| crystal | system | method | remark | Δ_rE for separately adsorbed species [eV] |
|---|---|---|---|---|
| reaction Si2H6* → 2 SiH3* on Si-terminated PtSi(011) (axes b < a < c) precovered with 6.3 Cl per nm² | A = 1.58 nm² | RPBE//rev-vdW-DF2 | not checked against measurements; the surface itself rearranges | 0.55 |
| reaction HfCp(NH)* → Hf(NH)* + (Cp)* on Hf/N-terminated HfN(100) | - | RPBE//rev-vdW-DF2 | this method puts whole depositions too far uphill | 1.30 |
| HCOOH(a) → HCO(a) + OH(a) on oxygen-precovered ruthenium (10-15) at 8.9 O nm⁻² | A = 1.35 nm² | rev-vdW-DF2 | not checked against measurements; the layer rearranges into a higher form than its reference, and a lower one may exist; the search may have missed a lower arrangement of the layer | 0.26 |
| dissociation of cyclic CH(SiH2)CHCHCHCH* into (Cp)* + SiH2* on Co/Si-terminated CoSi2(110) | - | optB88-vdW//rev-vdW-DF2 | not checked against measurements | 0.18 |
| COH* → OH* + C* step on the Si-terminated (210) surface of HfSi (axes b < c < a) | - | rev-vdW-DF2 | not checked against measurements; the surface itself rearranges | -1.02 |
| CH3CHO* → CH3CO* + H* on Al/Cu-terminated η2-CuAl(001) (axes b < c < a) | - | RPBE//rev-vdW-DF2 | not checked against measurements | 0.42 |
| cyclo[CH(O)CHCH2CH2CHCH]* → chd* + O* on Rh(100) | chd: 1,3-cyclohexadiene | optB88-vdW//rev-vdW-DF2 | not checked against measurements | -0.60 |
| ligand release Al(CH3CH(CH2)CH3)F* → AlF* + CH3CH(CH2)CH3* on the Al-terminated D023 ZrAl3(110) slab | - | RPBE//rev-vdW-DF2 | this method puts whole depositions too far uphill | 0.43 |